First-principles data

According to r2SCAN molecular dynamics, the recoil ejection of HfF from the surface of rearranged form of amorphous HfO2 with F, then modified (O replaced by 2 F: 1.7 per nm²) (kick along the outward normal to the group HfF as a whole, which has 1 Hf-O and 6 Hf-F bonds to the surface and whose Hf lies 1.76 Å below the highest atom, 1.19 nm² cell at 0 K, one trajectory after a recoil of 16.27 eV) (remark: may be off, as the trajectory didn't conserve energy well; a learned potential made the glass) has a polar emission angle of HfF5 on clearing the surface of 10 deg, a translational kinetic energy of HfF5 parallel to the surface at the moment of escape of 0.16 eV, a rovibrational kinetic energy of HfF5 as it clears the surface of 1.31 eV, a kinetic energy Ek of the slab as the HfF5 comes free of the surface of 1.32 eV and a displacement of the most displaced slab atom as the departing HfF5 clears the surface of 1.41 angstrom.